* Pb5Se2Te3 (C2/m), +1% biaxial strain in the (001) plane, other dimensions held: DFT (r2SCAN) harmonic mean of the directional hole effective masses 0.122 m_0
* Mo3WTe8 (Imm2): DFT (LDA) harmonic mean of the directional hole effective masses 1.390 m_0
* Hf3Si3N8 (P31c): DFT (PBEsol) harmonic mean of the directional hole effective masses 1.089 m_0
* BaPbSn2O6 (P4/mmm): DFT (PBE) (remark: doubtful) harmonic mean of the directional hole effective masses 1.415 m_0
* Al2O3 (Pna21), +2.4% biaxial strain in the (010) plane: DFT (PBE) (remark: doubtful) harmonic mean of the directional hole effective masses 2.494 m_0
* BaSr2Ti3O9 (Cmmm): DFT (PBE) (remark: doubtful) harmonic mean of the directional hole effective masses 1.189 m_0
* wolframite nickel tungstate, -1.5% uniaxial strain along [001]: DFT (PBEsol) (remark: doubtful) harmonic mean of the directional hole effective masses 1.044 m_0
* InS (C2/m): PBE+D3(BJ) harmonic mean of the directional hole effective masses 0.311 m_0